Calculated properties

| formula | space group | theory | magnetic moment [μB/atom] |
|---|---|---|---|
| Hf3P2S3 | C2/m, No. 12 | r2SCAN+rVV10 | 0.00 |
| InWN3 | R-3m | DFT-r2SCAN | 0.00 |